Computed values

Formula & Symmetry & System & Functional & Remark & Surface energy γ [J m-2] \\
\hline
monoclinic Mg$_{2}$Cr$_{2}$O$_{7}$ & C2/m & (1 1 0)-oriented surface, 4.9 Å film & LDA+U+SOC & doubtful: it includes the strain energy of another functional's geometry & 0.93 \\
trigonal Zn$_{3}$S$_{2}$Se & P31m & (10$\bar{1}$0)-oriented surface, 5.8 Å film & r²SCAN & - & 0.47 \\
monoclinic LiBa$_{2}$AlS$_{4}$ & P2$_{1}$/m & (1 0 0)-oriented surface, 13.7 Å film & r²SCAN & - & 0.65 \\
orthorhombic Tb$_{2}$Co$_{2}$Al & Immm & (1 0 0)-oriented surface, 8.1 Å film & PBEsol & - & 1.53 \\
hexagonal Zr$_{2}$PdAl$_{3}$ & P6$_{3}$/mmc & (10$\bar{1}$0)-oriented surface, 13.9 Å film & r²SCAN & - & 1.75 \\
tetragonal Hf$_{5}$Pd$_{3}$ & P4/mmm & (1 1 0)-oriented surface, 9.1 Å film & HSE06 & doubtful: it includes the strain energy of another functional's geometry & 1.77 \\
SrCaGe & P-62m & (10-10) surface, 6.9 Å film & HSE03+SOC & doubtful: it includes the strain energy of another functional's geometry & 0.70 \\
rhombohedral CoPt$_{2}$Al$_{4}$ & R$\bar{3}$m & (0001)-oriented surface, 20.3 Å film & r2SCAN+SOC & - & 1.53 \\
AgInS2 & Pmn21 & (100) surface, 6.2 Å film & PBEsol & - & 0.35 \\
MnPdAl2 & P4/mmm & (110) surface, 8.0 Å film & TM & doubtful: it includes the strain energy of another functional's geometry & 2.07 \\
orthorhombic AuSn & Pnma & (1 0 0)-oriented surface, 8.7 Å film & LDA & doubtful: it includes the strain energy of another functional's geometry & 0.83 \\
W3Mo2Ge2Si8 & C2/m & (110) surface, 7.8 Å film & LDA & doubtful: it includes the strain energy of another functional's geometry & 2.74 \\
cubic MgCe & Pm$\bar{3}$m & (1 1 0)-oriented surface, 8.0 Å film & PBEsol & - & 1.00 \\
tetragonal TaNbSn & I4mm & (1 0 0)-oriented surface, 5.3 Å film & LDA & doubtful: it includes the strain energy of another functional's geometry & 2.43 \\
tetragonal RbMgAgTe$_{2}$ & I$\bar{4}$m2 & (1 0 0)-oriented surface, 9.0 Å film & LDA & doubtful: it includes the strain energy of another functional's geometry & 0.41 \\
La2PTe & R3m & (11-20) surface, 8.5 Å film & HSE06 & doubtful: it includes the strain energy of another functional's geometry & 0.95 \\